Simulation summary

## Ar at the Σ9 (221)[1-10] symmetric tilt grain boundary in bcc Mo, one solute atom per 0.89 nm²
r2SCAN meta-GGA results
remark: only its sign was checked against measurements
Rice-Wang ΔW_sep per solute, most favorable free-surface site on either side of the fracture (< 0 embrittling): -5.74 eV
segregation-induced change in ideal work of fracture per unit area, solute at its most stable site on either fracture surface: -1.03 J m⁻²

## (Zn, Ti) co-doped layered hexagonal AlN with 8.33% Zn and 8.33% Ti on the cation sites, layers held flat, clamped to the wurtzite phase's (0001) plane at +1% biaxial strain, one quasi-random Al40Zn4Ti4N48 cell
r2SCAN+rVV10 results
remark: not checked against measurements
ΔE relative to the wurtzite film: 285.9 meV per formula unit

## 4H-SiC (P63mc), B on C's site next to Cl on C's site, 4H polytype, charge +1, spin 1/2, on the hexagonal site of C and the quasi-cubic site of C, about Cs symmetry
PBEsol on HSE06 geometries results
total net spin on boron atoms: 0.00 electrons
total net spin on carbon atoms: 0.31 electrons
total net spin on chlorine atoms: 0.02 electrons
total net spin on silicon atoms: 0.67 electrons

## monoclinic ZrO2 (P21/c), Mg on Zr's site next to Ti on Zr's site, charge -1, spin 1/2, about C1 symmetry, nucleus: Zr with 7 O at 2.03 to 2.26 Å, 2.21 Å from the atom with the most spin
DD-PBE0 on HSE06 geometries results
remark: this charge is never the stable one; the isotropic part lacks core polarization
⁹¹Zr anisotropic hyperfine coupling constant b (A∥ = a + 2b): 0.58 MHz